First-principles data

HISS run on RbHgF2Br (P21/m), (110) surface, 15.6 Å film finished: VBM depth below vacuum = 8.2 eV
r²SCAN+D3(BJ) run on RbHgGaF6 (P312), neutral fluorine interstitial, cell size N_atoms = 27 finished: net magnetic moment of the simulation cell (spin only) = 1 Bohr magnetons, largest on-site spin moment = 0.304 Bohr magnetons